Task: estimate the ωB97M-V//ωB97X-D3(BJ) result for the gas-phase dissociation CH3CF=CH2⁺ → CH3CFCH + H⁺ (parent molecule: 2-fluoropropene) (remark: not checked against measurements).
Answer: ΔE_diss(0 K) 8.97 eV

Task: estimate the ωB97M-V//ωB97X-D3(BJ) result for the gas-phase dissociation Si(tBu)F2⁺ → Si(tBu)F⁺ + F (remark: not checked against measurements).
Answer: ΔE_diss(0 K) 5.92 eV